First-principles data

crystal	space group	system	theory	remark	result	experiment
rhombohedral O25 P6 Pb1 Si2 Ti2	R-3, #148	-	r2SCAN+U+rVV10	-	shear modulus 21 GPa; E-modulus 54 GPa	-
orthorhombic Be1 N2 Si1	Pca2<sub>1</sub>, #29	-	r2SCAN, averaged at 300 K, over all directions	-	direction-averaged hole mass 1.18 m_e	-
FeCoAl2	Fm-3m	no spin	r2SCAN	-	density 6.17 g/cm3; cohesion energy 4.47 eV atom⁻¹; DOS at the Fermi level 0.536 per eV per atom	-
(100)-oriented monoclinic Bi1 Ir3 Sn2 Ta1 V1 Zr1 surface	Cm, #8	-	r2SCAN	may be polar	specific surface energy 1.64 J/m²	-
(2-1-12)-oriented trigonal C1 N2 Ta6 surface	P-31m, #162	-	PBEsol	-	workfunction 3.94 eV	-
monoclinic Na2 O4 Zn3	C2/c, #15	-	r2SCAN	-	ΔE<sub>f</sub> -1.56 eV atom⁻¹	-
tetragonal Bi1 Sn1 V3 W13	I4mm, #107	-	r2SCAN	-	highest magnetic moment on any atom 1.28 μB; magnetization 0.00 T; unsigned degree of spin polarisation at E<sub>F</sub> 0.00 %; energy by which FM order is favored over the best competing order -14.3 meV per magnetic atom	-
ScTiN2	P63/mmc	-	r2SCAN	-	shear modulus 159 GPa; E-modulus 392 GPa	-
(111)-oriented cubic La3 O1 Sc1 surface	Pm-3m, #221	-	r2SCAN+rVV10	-	specific surface energy 1.17 J/m²	-
triclinic Bi3 Sb1 Sr8 Te2	P1, #1	-	r2SCAN+rVV10	-	bulk modulus K 34 GPa	-
rhombohedral S3 Se1 Sn1 Sr3	R3m, #160	neutral S vacancy, sulfur chemical potential at its upper limit	r2SCAN	-	E<sub>form</sub> 3.87 eV	-
ZnAl<sub>2</sub>O<sub>4</sub> spinel	Fd-3m, #227	-	r2SCAN	-	STH binding energy 0.22 eV; self-trapped hole level depth 1.00 eV	-
orthorhombic B2 Cd2 Rh5 Si1	Pmm2, #25	nonmagnetic calculation	r2SCAN	-	density 9.96 g/cm3; cohesion energy 5.08 eV atom⁻¹; DOS at the Fermi level 0.364 per eV per atom	-
(310)-oriented cubic Cd4 Ir1 surface	Im-3m, #229	-	r2SCAN	-	specific surface energy 0.98 J/m²	-
tetragonal Si4 Ta1 W1	P4/mmm, #123	-	r2SCAN	-	shear modulus 184 GPa; E-modulus 429 GPa	-
cubic Fe2 Si1 Ti1	F-43m, #216	-	r2SCAN	-	density 6.14 g/cm3; decomposition energy ΔE<sub>d</sub> (compound minus competing phases) 239 meV/atom; cohesion energy 4.96 eV atom⁻¹; DOS at the Fermi level 0.78 per eV per atom	-
tetragonal N30 Pd8 Zr33	I4/mmm, #139	-	r2SCAN	-	ΔE<sub>f</sub> -1.72 eV atom⁻¹	-
NiSn2Sb	I-42d	-	r2SCAN+rVV10	-	volume 23.7 A^3/atom	-
orthorhombic Cs7 Sb1 Te2	Immm, #71	-	r2SCAN+rVV10	-	volume 53.4 A^3/atom	-
CaFe3Ga2	P6/mmm	-	r2SCAN	-	volume 15.8 A^3/atom	-
PrCoGe	P4/nmm	no spin	r2SCAN	-	ΔE<sub>f</sub> -0.53 eV atom⁻¹	-
(023)-oriented orthorhombic Ac1 S4 Y2 surface	Cmcm, #63	-	PBEsol	-	workfunction 3.60 eV	-
tetragonal ordered LiSr<sub>0.5</sub>Ca<sub>0.5</sub>Al<sub>3</sub>N<sub>4</sub>	P4<sub>2</sub>/m, #84	-	r2SCAN	-	theoretical E<sub>g</sub>^dir 3.65 eV	-
orthorhombic O2 Ti1	Pbcn, #60	-	r2SCAN	-	effective electron mass m<sub>n</sub>* in the direction of lowest mass 0.87 m_e; effective electron mass m<sub>n</sub>* in the direction of largest mass 10.11 m_e; energy separation to the next conduction band at the CBM 0.07 eV; smallest vertical gap to the next band up among states near the conduction band edge 0.00 eV; magnitude of the exchange splitting of the conduction band edge 0.00 eV; smallest principal effective mass of holes 2.31 m_e	O2 Ti1 (anatase, I41/amd): electron mass = 1 m_e (smallest effective mass, slightly oxygen-deficient), hole mass = 0.8 m_e